compound & symmetry & case & theory & remark & density of states within about 0.4 eV of the Fermi level [states/eV per atom] \\
\hline
La$_4$GaSb & C2/c & - & r²SCAN+D4 & - & 0.988 \\
YbCuSb & P63/mmc & - & r²SCAN+SOC & doubtful & 3.513 \\
YPdAs & P4/nmm & - & r²SCAN+SOC & - & 0.104 \\
Hf$_3$Te$_2$ & I4/mmm & Se-on-Te substitution, 1-in-10 replacement & LDA & - & 0.621 \\
TiPd$_3$ & I4/mmm & neutral Pd vacancy (site 1 of 2), cell size N$_{atoms}$ = 32 & r²SCAN+SOC & - & 0.588 \\
Sc$_2$TiGa$_9$ & P4/mmm & neutral Ga vacancy (site 1 of 4), cell size N$_{atoms}$ = 24 & HSE06 & - & 0.294 \\
Ta$_3$WO$_6$ & R3 & - & PBEsol & doubtful: the cells may differ in a second way, such as a distortion that only some of them made, so their differences needn't come from the stated change & 0.530 \\
Zr$_4$AuC$_2$As & P$\bar{6}$m2 & - & r2SCAN & - & 0.479 \\
TiTa$_2$Ru$_5$Al$_2$ & P4/mmm & Fe-on-Ru substitution (next to 8 Al), dopant: Fe, 20% & v2-sregTM & - & 0.521 \\
RhPt3Pd3 & R-3 & neutral Pd vacancy, 28-atom cell & PBEsol & - & 1.548 \\
Ag4Zn5 & I4/mmm & In substituting for Zn (next to 4 Ag and 8 Zn), 1 in 15 & r2SCAN & - & 0.228 \\
Ta$_3$Nb$_2$W$_5$ & P2/m & neutral Nb vacancy, cell size N$_{atoms}$ = 40 & r²SCAN+SOC & - & 0.763 \\
HfZr$_3$Se$_6$ & R3 & - & SG4 & - & 0.487 \\
Al$_2$NAs & P3m1 & - & SCAN & - & 0.077 \\
CaAg2TeSe4 & Imma & neutral Te-on-Ca antisite, 32-atom cell & PBEsol & - & 0.282 \\
SnSbTe$_3$ & P$\bar{1}$ & - & OFR2 & - & 0.436 \\
Y$_6$Ge$_2$SbSe$_3$ & P$\bar{1}$ & I-on-Se substitution (site 2 of 2), 1-in-12 replacement & HSE12s & - & 0.209 \\
Ru$_5$Rh & C2/m & - & MGGAC & - & 0.867 \\
LaPtNiAl & R3m & Ga-on-Al substitution, 1-in-8 replacement & PBEsol & - & 0.573 \\
Ag$_3$AsO$_4$ & P$\bar{4}$3n & - & MS-PBEl & - & 0.311 \\
Mg5Zn & P4/mmm & neutral H interstitial, 54-atom cell & HSE12s & - & 0.345 \\
Ag3Au5Sn8 & C2/m & - & rMS-RPBEl & - & 0.344 \\
Sr$_3$Zn$_2$Al$_7$ & C2/m & neutral Sr vacancy (16-fold site), cell size N$_{atoms}$ = 36 & r2SCAN & - & 0.353 \\
Cr3Si-type Nb$_3$Si & - & Bi-on-Si substitution, dopant: Bi, 25% & HSE06 & - & 0.817 \\